Calculated properties

Q: What does r²SCAN give for an O vacancy with 2 N in place of 2 O beside it near the interface of amorphous HfO2 on amorphous In3GaZn2O8 (0.5 Å into the amorphous In3GaZn2O8 from interface 1) (remark: one site in one model; one charge is only metastable; the glass itself may hold the carrier; the same calculation in HSE06 missed its lab check)?
A: The defect level (0/-1) above E<sub>V</sub> of a-In<sub>3</sub>GaZn<sub>2</sub>O<sub>8</sub> is 1.45 eV, the defect level (0/-2) above E<sub>V</sub> of a-In<sub>3</sub>GaZn<sub>2</sub>O<sub>8</sub> is 1.37 eV and the defect level (-1/-2) above E<sub>V</sub> of a-In<sub>3</sub>GaZn<sub>2</sub>O<sub>8</sub> is 1.29 eV.